Simulation summary

| crystal | space group | system | experiment | functional | result |
|---|---|---|---|---|---|
| wurtzite-stannite Cu2ZnSnSe4 | - | - | Cu2ZnSnSe4 (tetragonal, I-4): band gap = 1.0 eV | HSE06 | theoretical lowest direct bandgap 0.717 eV |
| Pb5Ge3O8 | I4mm | - | - | DD-r²SCANH | theoretical lowest direct bandgap 2.035 eV; median energy of optical transitions 6.006 eV |
| C5H5Br2N | Pca2_1 | external pressure of 6 GPa | - | evGW0@r²SCAN | theoretical lowest direct bandgap 4.521 eV |
| C2INO | P-1 | - | - | MGGAC | theoretical lowest direct bandgap 2.482 eV |